Simulation summary

HSE06 on r2SCAN geometries run on reduced-density amorphous InGaZnO₄ (ρ = 5.53 g cm⁻³), Ga atom (bonded to 4 O; 3.82 Å from the defect) at an O vacancy holding two H (charge +2; as one H on metal and a hydroxyl; the missing O was bonded to 1 In, 1 Ga and 1 Zn; nearest metals Zn at 1.9 Å, In at 2.1 Å, Ga at 2.7 Å, Zn at 3.4 Å and Zn at 3.4 Å) (remark: such values missed their lab check; a learned potential made the glass) finished: nuclear quadrupole coupling constant C_Q of ⁷¹Ga = 18.9 MHz